According to rev-vdW-DF2, solid Re(C7H11)(CO)3 (C7H11 has SMILES C=C(C)[CH-]C(=C)C) (molecular crystal, SG P21/m, 2 f.u./primitive cell, hypothetical packing modeled on the Mn analog) (remark: this method missed its lab check on differences between like compounds) has a change in zero-point energy on sublimation of -3.2 kJ/mol.
According to rev-vdW-DF2, the sublimation Al3(C6H18PSi2)3H6(s) → Al3(C6H18PSi2)3H6(g) (C6H18PSi2 has SMILES C[Si](C)(C)[P-][Si](C)(C)C) (molecular crystal, space group P63) (remark: this method missed its lab check on differences between like compounds) has a change in zero-point energy on sublimation of -4.2 kJ/mol.